Simulation summary

## H interstitial in amorphous In-Al-Zn-O (In:Al:Zn = 3:1:2), 154-atom sample no. 2
r²SCAN + transition-state theory results
remark: a learned potential made the glass; not checked against measurements
ratio of the proton's diffusivity to the deuteron's (at 100 °C): 1.3
ratio of the proton's diffusivity to the deuteron's (at 200 °C): 1.3
ratio of the proton's diffusivity to the deuteron's (at 300 °C): 1.3
ratio of the proton's diffusivity to the deuteron's (at 400 °C): 1.3

## interstitial H in amorphous In-Si oxide (In:Si = 5:1), 155-atom sample no. 1
r²SCAN + transition-state theory results
remark: a learned potential made the glass; not checked against measurements
ratio of the proton's diffusivity to the deuteron's (at 100 °C): 1.4
ratio of the proton's diffusivity to the deuteron's (at 200 °C): 1.3
ratio of the proton's diffusivity to the deuteron's (at 300 °C): 1.3
ratio of the proton's diffusivity to the deuteron's (at 400 °C): 1.3